Simulation summary

CsCl-type iron monoaluminide, at 5 GPa | PBE+D2 | net magnetization 0.33 μ_B/atom
AuAgPd2In2 [P-6m2] | PET-OMat-S (machine-learned potential) | min. optical phonon freq. at Γ (imag. as negative) -45.27 cm^-1
Li2TaNbO6 [R-3, No. 148], at 2.5 GPa | PBE | lattice constant a 5.177 Å | c 13.79 Å | theoretical density 5.970 g cm⁻³ | average nearest-neighbor distance 1.984 Å | shortest bond length from O to its first coordination sphere 1.983 Å | maximum distance from O to its first-shell neighbors 1.994 Å
Ba2MgF6 [P-3m1] | PBE | electron effective mass 0.50 m_e
Er4Mn7Si6 [Im-3m, No. 229] | PBE | lattice constant a 8.205 Å
Sc2GaN3 [I4/mmm] | PBEsol | hole effective mass (harmonic mean over directions) 0.337 m_e | GH 143.9 GPa | modulus of elasticity (Hill average) 351.4 GPa | C11 418.9 GPa | C12 68.78 GPa
TiP-type ZrAs [P63/mmc] | PBEsol | D(E) averaged from about 0.2 eV below to about 0.2 eV above EF 0.307 states/eV per atom
Pt4GeSi [Pmmn, No. 59] | MACE-MPA-0 (machine-learned potential) (remark: doubtful: it relaxed to a cell whose proportions differ from the given one's by over 8%) | min. optical phonon freq. at Γ (imag. as negative) -129.8 cm^-1
V2Hf2S7Se [P3m1, No. 156] | r2SCAN | D(E) averaged from about 0.4 eV below to about 0.4 eV above EF 0.341 states/eV per atom | spin polarization near the Fermi level 81.32 % | maximum atom-resolved spin moment 1.211 Bohr magnetons
hafnium silicate (HfSiO4) [Cmmm, No. 65] | vdW-DF | E_form -3.15 eV per atom; vs observed: HfSiO4 (hafnon (zircon structure), I41/amd): formation enthalpy -2050.6 kJ/mol, or -3.5422 eV/atom (298 K, drop solution calorimetry)
LiCaInF6 [P-31c, No. 163] | PBE | bulk modulus B0 55 GPa
In3AlP4 [P-43m, No. 215] | r2SCAN | min. optical phonon freq. at Γ (imag. as negative) 70.09 cm^-1